Calculated properties

| Formula | Case | Functional | Density of states N(E) averaged over approximately E<sub>F</sub> ± 0.4 eV [states/eV per atom] |
|---|---|---|---|
| Pt2SSe3 | sheet | PBEsol | 0.010 |